Simulation summary

Within r2SCAN, ZnTi₄N₂ in Cmcm is found to have a mean ε2 over 800–2500 nm (interband only, no Drude term) of 34. Within r2SCAN+rVV10, RhLa₂S in Cmcm is found to have a mean ε2 over 800–2500 nm (interband only, no Drude term) of 26. Within r2SCAN, Pd₂ScLaGe₂ in P-3m1 is found to have a mean ε2 over 800–2500 nm (interband only, no Drude term) of 19. Al₇Ni₂Y₃ in R-3m was studied in r2SCAN, where its mean ε2 over 800–2500 nm (interband only, no Drude term) equals 25. Within r2SCAN, Zn₂CaSi₂ in P4/nmm is found to have a mean ε2 over 800–2500 nm (interband only, no Drude term) of 16. Within r2SCAN, Hf₈ON₂ in C2/m is found to have a mean ε2 over 800–2500 nm (interband only, no Drude term) of 29. RuPaAsH in P4/nmm was studied in r2SCAN, where its mean ε2 over 800–2500 nm (interband only, no Drude term) equals 23. Within r2SCAN+rVV10, Sc5ZrSb6 in C2/m is found to have a mean ε2 over 800–2500 nm (interband only, no Drude term) of 11. Fe₃V₂Ge in P6₃/mmc was studied in r2SCAN, where its mean ε2 over 800–2500 nm (interband only, no Drude term) equals 44. Within r2SCAN, CoTiZr in P4/nmm is found to have a mean ε2 over 800–2500 nm (interband only, no Drude term) of 21. Within r2SCAN, FePt2Cu in I4/mmm is found to have a mean ε2 over 800–2500 nm (interband only, no Drude term) of 24. InHf₄C₂Se in P-6m2 was studied in r2SCAN, where its mean ε2 over 800–2500 nm (interband only, no Drude term) equals 30. RuCoLaGe₂ in I-4m2 was studied in r2SCAN, where its mean ε2 over 800–2500 nm (interband only, no Drude term) equals 22. Within r2SCAN, Pd₂LaP₂ in P4/nmm is found to have a mean ε2 over 800–2500 nm (interband only, no Drude term) of 32. Within r2SCAN, RhRuMgCe in Pmmm is found to have a mean ε2 over 800–2500 nm (interband only, no Drude term) of 31. Rh5Ir6Cu in Immm was studied in r2SCAN, where its mean ε2 over 800–2500 nm (interband only, no Drude term) equals 130. Rh₆ScAs₄ in P-6m2 was studied in r2SCAN, where its mean ε2 over 800–2500 nm (interband only, no Drude term) equals 26. Within r2SCAN, Ru₅NbSc₄ in P4/mmm is found to have a mean ε2 over 800–2500 nm (interband only, no Drude term) of 17. Within r2SCAN+U, Ti₄CO₅ in C2/m is found to have a mean ε2 over 800–2500 nm (interband only, no Drude term) of 7.8. Sc2CoIn in P4/mmm was studied in r2SCAN, where its mean ε2 over 800–2500 nm (interband only, no Drude term) equals 20. Pd₈La₂Sb in Amm2 was studied in r2SCAN, where its mean ε2 over 800–2500 nm (interband only, no Drude term) equals 35. Within r2SCAN, Pd8AuBi2 in Imm2 is found to have a mean ε2 over 800–2500 nm (interband only, no Drude term) of 50. ZrBeHg in Cmcm was studied in r2SCAN, where its mean ε2 over 800–2500 nm (interband only, no Drude term) equals 26. Pa₂ThO₆ in P-3m1 was studied in r2SCAN, where its mean ε2 over 800–2500 nm (interband only, no Drude term) equals 10.